crystal & symmetry & system & method & remark & E_vac − E_VBM [eV] \\
\hline
AcCsSSe & R3m & (11-20) surface, 8.9 Å thick film & sX-LDA & - & 4.62 \\
gamma-TeO₂ & - & (100) surface, 8.6 Å thick film & HISS & - & 7.89 \\
In₃BiS₆ & P2₁/m & (010) surface, 7.7 Å thick film & LDA & - & 6.15 \\
AlYO₃ & Pmc2₁ & (010) surface, 11.3 Å thick film & r2SCAN & - & 6.34 \\
AuCsS & Cmcm & (010) surface, 8.4 Å thick film & PBEsol & - & 3.71 \\
Zn₂Pb₃S₅ & C2/m & (010) surface, 8.2 Å thick film & r2SCAN & - & 5.18 \\
NaNiO2 & Pmmn & (100) surface, 8.4 Å film & HSE06 & - & 4.70 \\
AgTeI & C2/m & (010) surface, 4.2 Å thick film & SOGGA & - & 5.14 \\
12H-CdI₂ & P-3m1 & atomically thin sheet, N = 3 layers & r²SCAN+D4 & - & 6.66 \\
TiZrAs₂Te₂ & Imm2 & (100) surface, 3.6 Å thick film & LDA & - & 4.59 \\
Cd5ZnTe6 & P31m & (10-10) surface, 13.6 Å film & r2SCAN & - & 5.55 \\
Al₃B₅N₅P₃ & Cm & atomically thin sheet, layer number N = 1 & HSE06+D3(BJ) & doubtful & 5.29 \\